According to PBEsol ΔSCF on r2SCAN+rVV10 geometries, a surface Ir atom (bonded to 9 Ir, and to S of the adsorbate; 0.1 Å above the adsorbate-free surface's top heavy atom) beside intact adsorbed EtSH on bare Ir(111) (coverage 0.98 per nm²) (remark: its lab check passed, but had no case like this) has an Ir 4f7/2 core-level binding energy relative to E_F (calibrated against one experimental peak) of 60.67 eV and a ΔE_B(Ir 4f7/2) relative to the substrate line of -0.14 eV.